DFT results

Ca5Ag4 [P21/c] / r2SCAN meta-GGA / atomic volume: 28 Å³ per atom
Sc5PtCu2 [I4/mcm] / r2SCAN meta-GGA / ε2^inter(0.5 eV): 64 / ε2^inter(0.75 eV): 48 / ε2^inter(1 eV): 43 / ε2^inter(1.25 eV): 26 / ε2^inter(1.5 eV): 22 / ε2^inter(2 eV): 14
C12H12N10NiO4S2 [P-1] / r2SCAN+rVV10 shifted to the HSE06 gap / static refractive index n(0): 1.80 / electronic contribution to the dielectric constant: 3.24 / refractive index n (λ = 589 nm): 1.85 / Δn (long-wavelength limit): 0.551 / birefringence (λ = 589 nm): 0.612 / V-number: 23
Ba2ZnGa3Ge4 [P-4m2] / r2SCAN meta-GGA / absorptive part ε2 of the interband dielectric function averaged from 800 to 2500 nm: 23
osmium tetroxide [C2/c], 189Os Mössbauer spectroscopy / r2SCAN+rVV10 / δ(Os) relative to the ¹⁸⁹Ir source: -3.62 mm/s
Sr2Ag3Sn4Ge [P-4m2] / r2SCAN meta-GGA / reflection dip wavelength λ_dip: 600 nm / reflectance at the dip: 51 %
Sr6NiPd [P-31c] / r2SCAN meta-GGA (remark: metallic, and in good metals electrons carry most of the heat) / Pugh ratio (K/G): 1.73 / longitudinal wave velocity: 3.08 km s⁻¹ / transverse sound velocity: 1.76 km s⁻¹ / mean sound velocity vm: 1.96 km s⁻¹ / Debye temperature: 167 K / minimal lattice thermal conductivity (k_min): 0.30 W/mK
NiHfF6 [R-3] / r2SCAN+U shifted to the HSE06 gap / energy at which direct absorption first reaches 1 per micrometre: 6.72 eV / calculated onset–gap separation (E_onset − E_gap): 0.11 eV / energy at which direct absorption first reaches 10 per micrometre: 7.16 eV / direct absorption coefficient at 589 nm: 0.00 per μm / photovoltaic efficiency limit of a 0.5 μm film from direct optical transitions: 0.0 %
CuMg2TeO6 [P1] / r2SCAN meta-GGA / elastic constant C24: 40.9 GPa / elastic constant C25: -4.9 GPa / elastic constant C26: 1.9 GPa / elastic constant C34: 30.0 GPa / elastic constant C35: -12.7 GPa / elastic constant C36: 3.6 GPa
Pd5GaSb [P4/mmm] / r2SCAN meta-GGA / absorptive part ε2 of the interband dielectric function averaged from 800 to 2500 nm: 47
Cs5H3I2 [C2/m] / r2SCAN + SOC / valence-band spin splitting Δv: 0.00 meV / valence-band spin-splitting strength αv: 0.00 eV Å / conduction-band spin splitting: 0.00 meV / conduction-band spin-splitting constant α: 0.00 eV Å
Y6Ru5Rh [Immm] / r2SCAN meta-GGA / hyperbolic bandwidth: 0.00 eV / absorptive part ε2 of the interband dielectric function averaged from 800 to 2500 nm: 13
Mg2NiPdGa4 [Amm2] / r2SCAN meta-GGA / Ga 4p electron count per atom (filled states): 2.5 / gallium 4p band centre (filled states only, Fermi level at zero): -3.50 eV
Ag3PSe4 [Pmn21] / r2SCAN meta-GGA / Pugh ratio (K/G): 3.31 / longitudinal wave velocity: 3.20 km s⁻¹ / transverse sound velocity: 1.48 km s⁻¹ / mean sound velocity vm: 1.67 km s⁻¹ / Debye temperature: 172 K / minimal lattice thermal conductivity (k_min): 0.41 W/mK
Y2OS [P4/nmm] / r2SCAN meta-GGA / modulus of rigidity: 43.7 GPa / E: 112 GPa / Poisson coefficient: 0.28 / ρ: 4.55 g/cm³ / bulk modulus of elasticity: 85.2 GPa / universal elastic anisotropy index: 1.6
Li2PdIn [F-43m] / r2SCAN meta-GGA / ε2^inter(3 eV): 4.2 / ε2^inter(5 eV): 6.1